Simulation summary

Within DFT-PBE, intermetallic NbW in Pm-3m is found to have a cell volume per atom of 17 Å3/atom.